Compound; System; Functional; Remark; Result
the reaction C2H5* → C2H4* + H* on Ru(0001); -; harmonic transition-state theory on rev-vdW-DF2; this method missed its lab check on barriers; "log10 of the forward rate constant in s⁻¹ at 200 °C 11.5; log10 of the forward rate constant in s⁻¹ at 300 °C 11.7; log10 of the forward rate constant in s⁻¹ at 400 °C 11.9; log10 of the backward rate constant in site⁻¹ s⁻¹ at 300 °C and unit coverages 7.2"
reaction MoCp(CO)2* → Mo(CO)2* + (Cp)* on Mo(110) precovered with 11.4 O per nm²; surface cell area 1.75 nm²; harmonic transition-state theory on rev-vdW-DF2; "this method missed its lab check on clean surfaces' barriers; the layer has a lower arrangement that the search missed; the barrier may be far too high, as the path may not begin at the reactant's lowest pose"; "log10 of the forward rate constant in s⁻¹ at 200 °C -27.8; log10 of the forward rate constant in s⁻¹ at 300 °C -20.3; log10 of the forward rate constant in s⁻¹ at 400 °C -14.9"